Simulation summary

1. vacuum-separated HfO2 (-111) slab containing 6 cation layers and constructed from the monoclinic structure (space group P21/c), bare, doped with 1 N for O and 1 F for O per 44 Å² cell, dopants in the middle layers: LDA on r2SCAN+rVV10 geometries (remark: not checked against measurements) solution energy (taking up HF and NH3 and giving off H2O) 1.676 eV per N, vacuum-level step change abs(ΔE_vac(doped) − ΔE_vac(undoped)) 0.11 eV
2. Pca2_1 Hf0.5Zr0.5O2 (001) slab in vacuum (6 cation layers), polar axis c, Hf and Zr in alternate planes, 1×2 cell, with 2 × (OH⁻ added on the positive face and H⁺ added on the negative face), doped with 2 N for O and 1 O vacancy per 53 Å² cell, dopants in the outermost cation layer at the polarization's positive face: r2SCAN on r2SCAN+rVV10 geometries (remark: not checked against measurements; includes a lasting rearrangement of the host) solution energy with NH3 consumed and H2O released 2.211 eV per N